1. alpha-alumina, carbon–magnesium complex (C_Al–Mg_Al), charge +1, spin 1/2, about C1 symmetry, nucleus: O with 4 Al at 1.87 to 2.02 Å, 2.49 Å from the atom with the most spin: r2SCAN on HSE06 geometries (remark: in a test radical the isotropic part was over 25% off the all-electron value) isotropic ¹⁷O hyperfine coupling a -23.3 MHz, axial ¹⁷O hyperfine coupling b (A∥ = a + 2b) -22.2 MHz